Computed values

r2SCAN+rVV10 run on BaAgBi (space group P63/mmc) finished: E_f = -0.79 eV atom⁻¹
r2SCAN meta-GGA run on cotunnite-type strontium hydride finished: density = 3.34 g cm⁻³, formation energy with respect to competing phases = -573 meV/atom, cohesive energy (E_coh) = 2.82 eV atom⁻¹ [expt.: density 3.269 g/cm³ (orthorhombic), cohesive energy 2.69 eV per atom]
PBEsol+DMFT at 600 K with U = 5.1 eV, paramagnetic run on TiTaO4 (space group #65), u: 5.1, double counting: following, kelvin: 600 finished: band gap of the paramagnetic state from DMFT = 0.0 eV, correlation-induced mass enhancement calculated with DMFT = 3.2, DMFT electronic specific heat coefficient per formula unit = 38.9 mJ/(mol K²), largest long-time local moment (z component, paramagnetic DMFT) = 0.7 μ_B, largest equal-time local moment ⟨m_z²⟩^(1/2) from dynamical mean-field theory (DMFT) = 1.32 μ_B
r2SCAN meta-GGA run on Cs4Ag2Te3 (space group #42) finished: E_f = -0.89 eV atom⁻¹